DFT results

GeSiO4 in Cmmm (cell parameters taken from SnSiO4) was studied in r2SCAN, where its elastic Debye temperature equals 755.5 K.
Within r2SCAN, V2Co4PtGeSi4 in I4mm is found to have a net magnetic moment of 0.26 μB per atom.
Within HSE06+D3, C13H12N2O2 in P-1 (+0.8% (001) biaxial strain) (remark: doubtful: a label or description may not fit the structure that was computed) is found to have a longest distance from C to its first shell of neighbours of 1.516 Å.
Within PET-OMAD-S+D3(BJ) (machine-learned potential), Ag2HgGeTe2S2 in C2 is found to have a volume of 25.4 Å³ per atom.
the Co-Ni-Pt-Cu compound Co2Ni3Pt5Cu6 in P1 (ordered, space group P1, 62% unlike pairs) was studied in r2SCAN, where its net magnetic moment equals 0.46 μB per atom.
Within PBEsol, lead niobium tin oxide (Pb3Nb2SnO9) in P-3m1 is found to have a volume of 13.4 Å³ per atom.
Within PET-MAD-S 1.6 (machine-learned potential), platinum palladium antimonide (PtPdSb4) in Imma (remark: doubtful: it relaxed to a cell whose proportions differ from the given one's by over 8%) is found to have a formation energy of -0.15 eV per atom.
Within TASK, the Cr-Fe-Pd compound CrFe2Pd in Fm-3m (remark: not the ground state) is found to have a net magnetic moment of 2.65 μB per atom.